Calculated properties

r2SCAN+rVV10 run on C7H3OClF2 (space group P-1) finished: bulk modulus B0 = 13 GPa
r2SCAN+rVV10 run on La8GeAs3Te4 (space group R-3m, #166) (remark: metallic, and in good metals electrons carry most of the heat) finished: B/G ratio = 1.77, vl = 4.24 km/s, transverse speed of sound = 2.41 km/s, vm = 2.67 km/s, Debye temp. = 251 K, κL,min = 0.50 W/mK
r2SCAN+rVV10 shifted to the HSE06 gap run on TaBr2Cl2 (space group Immm) finished: refractive index along the a axis at 589 nm = 2.55, refractive index along the b axis at 589 nm = 2.38, nc(589 nm) = 2.17
r2SCAN+rVV10 run on FrCdCmSe3 (space group Cmcm) finished: M_tot = 0.00 μB per formula unit
r2SCAN+U run on CsFeBP2O8(OH) (space group P2_1/c, #14) finished: valence-band separation Ev1 − Ev2 within the VBM spin channel = 0.03 eV
DFT-r2SCAN run on Y2PtCu (space group Pmn2_1, #31) finished: volume-specific absorption cross-section σ_abs/V of a small sphere in H₂O (400–700 nm) = 23 μm²/μm³, volume-specific absorption cross-section σ_abs/V of a small sphere in H₂O (700–1350 nm) = 5.8 μm²/μm³
DFT-r2SCAN run on CrPdAu6 (space group P4/mmm, #123) finished: shear modulus G = 26.1 GPa, elastic modulus (E) = 74.1 GPa, Poisson coefficient = 0.42, density ρ = 16.4 g cm⁻³, B = 148 GPa, universal anisotropic index = 0.80
r2SCAN+rVV10 run on Na2AcPuSe4 (space group P2/m, #10) finished: magnetic moment per atom = 0.62 μB/atom
DFT-r2SCAN run on SrPd4CuSb2 (space group R-3m, #166) finished: average volume per atom = 19.8 Å3/atom
DFT-r2SCAN run on CaNiCN (space group P4/nmm, #129) finished: ε2 at 0.5 eV excluding the intraband (Drude) term = 18, ε2 at 0.75 eV excluding the intraband (Drude) term = 22, ε2 at 1 eV excluding the intraband (Drude) term = 21, ε2 at 1.25 eV excluding the intraband (Drude) term = 12, ε2 at 1.5 eV excluding the intraband (Drude) term = 8.3, ε2 at 2 eV excluding the intraband (Drude) term = 5.4
DFT-r2SCAN run on ordered CoIn0.5Ga0.5 (space group P4/mmm, #123) finished: formation enthalpy = 0.02 eV/atom
DFT-r2SCAN run on Ca3Ni2Zn2P4 (space group P-3m1, #164) finished: volume-specific absorption cross-section σ_abs/V of a small sphere in H₂O (400–700 nm) = 12 μm²/μm³, volume-specific absorption cross-section σ_abs/V of a small sphere in H₂O (700–1350 nm) = 11 μm²/μm³
r2SCAN+rVV10 run on Sn3TeSe3 (space group P2_1/m, #11) (remark: metallic, and in good metals electrons carry most of the heat) finished: B/G ratio = 2.33, vl = 2.95 km/s, transverse speed of sound = 1.54 km/s, vm = 1.73 km/s, Debye temp. = 166 K, κL,min = 0.35 W/mK
r2SCAN+rVV10 shifted to the HSE06 gap run on skutterudite Sn3Ir2Te3 finished: real part of the refractive index at 589 nm with the electric field perpendicular to c = 4.94, nc(589 nm) = 4.90
DFT-r2SCAN run on Sr2Rh4PdSn3 (space group P-4m2, #115) finished: Vzz(Sr) = 1.40 ×10²¹ V/m², η of the EFG at Sr = 0.73, Sr quadrupolar coupling constant CQ (absolute value) = 10.3 MHz, highest Sr NQR frequency = 1.65 MHz, Vzz(Pd) = 0.09 ×10²¹ V/m², η of the EFG at Pd = 0.00
r2SCAN+rVV10 run on Sr2IrP (space group Amm2, #38) finished: average interband dielectric loss factor ε″ over the 800–2500 nm band = 11
r2SCAN+rVV10 run on CuInTiTe3 (space group Cmcm, #63) finished: 3d orbital population per Cu atom (occupied states) = 9.8, occupied Cu 3d band centre relative to EF = -3.19 eV, 5s orbital population per In atom (occupied states) = 1.8, occupied In 5s band centre relative to EF = -4.08 eV, 5p orbital population per In atom (occupied states) = 1.3, 3d orbital population per Ti atom (occupied states) = 2.8
r2SCAN+U run on α-VO(TeO3) finished: absolute local spin moment on V including SOC = 0.76 Bohr magnetons, total spin mag. moment incl. SO coupling = 1.00 μB per formula unit
DFT-r2SCAN run on MgCu4Sn-type YMgNi4 finished: N(EF) = 0.60 per eV per atom
DFT-r2SCAN run on Y4Rh7As6 (space group Im-3m, #229) finished: nearest-neighbour Rh–As distance = 2.57 Å, nearest-neighbour Y–Rh distance = 2.96 Å
DFT-r2SCAN run on MgAgAl4 (space group C2/m, #12) finished: smallest aluminum–aluminum separation d_min = 2.83 Å, nearest-neighbour Ag–Al distance = 2.84 Å, nearest-neighbour Mg–Ag distance = 2.88 Å
r2SCAN+U+rVV10 run on K3NaVCl6 (space group R-3c, #167) finished: mean atoms-in-molecules (AIM) basin volume for K = 20.4 Å3, mean atoms-in-molecules (AIM) basin volume for Na = 9.5 Å3, mean atoms-in-molecules (AIM) basin volume for V = 11.3 Å3, mean atoms-in-molecules (AIM) basin volume for Cl = 32.3 Å3
DFT-HSE06 run on La2PtO4 (space group Cmce, #64) finished: calculated Eg^dir = 1.95 eV, calculated Eg^SOC = 1.77 eV, calculated lowest direct energy gap with spin–orbit effects = 1.77 eV
DFT-r2SCAN run on SrCu4Ga4 (space group I4/m, #87) finished: volume-specific absorption cross-section σ_abs/V of a small sphere in H₂O (400–700 nm) = 11 μm²/μm³, volume-specific absorption cross-section σ_abs/V of a small sphere in H₂O (700–1350 nm) = 3.0 μm²/μm³
r2SCAN+rVV10 run on Na3PmAc2Te6 (space group C2/m, #12) finished: electron effective mass for density of states calculations = 1.1 m_e, conduction band effective density of states Nc at 300 K = 2.7e+19 per cm³, CB1–CB2 separation = 0.33 eV, mh* = 0.95 m_e, m*_DOS,h = 2.3 m_e, VB effective density of states at 300 K = 8.6e+19 per cm³
DFT-r2SCAN run on Na3PdH4 (space group Pmn21) finished: percentage of solar radiation absorbed by an opaque slab = 67 %, luminous transmittance of a 10 nm thick film = 82 %, spectral extent of optical hyperbolicity = 0.51 eV, average interband dielectric loss factor ε″ over the 800–2500 nm band = 2.1
DFT-r2SCAN run on CrRh2Pt3 (space group Fddd, #70) finished: absolute local spin moment on Cr including SOC = 2.96 Bohr magnetons
DFT-r2SCAN run on KCN4HO5 (space group Cc) finished: formation enthalpy = -0.49 eV/atom
DFT-r2SCAN run on ZrTiPdCu (space group P4mm) finished: lightness in the CIE L*a*b* color space = 82, CIE a* = -5, yellowness (b*) = 5, CIELAB chroma C* = 7
DFT-r2SCAN run on YPt2Zn3 (space group P6/mmm) finished: ε2 at 0.5 eV excluding the intraband (Drude) term = 52, ε2 at 0.75 eV excluding the intraband (Drude) term = 26, ε2 at 1 eV excluding the intraband (Drude) term = 23, ε2 at 1.25 eV excluding the intraband (Drude) term = 23, ε2 at 1.5 eV excluding the intraband (Drude) term = 14, ε2 at 2 eV excluding the intraband (Drude) term = 6.6
r2SCAN+rVV10 run on Pb2ReF8 (space group P-1, #2) finished: formation enthalpy = -2.51 eV/atom
r2SCAN+U shifted to the HSE06 gap run on BaPbNiF6 (space group P3, #143) finished: refractive index in the long-wavelength limit = 1.69, ε_inf = 2.86, refractive index at a wavelength of 589 nm = 1.71, zero-frequency electronic birefringence Δn(0) = 0.023, birefringence (λ = 589 nm) = 0.025, νd = 52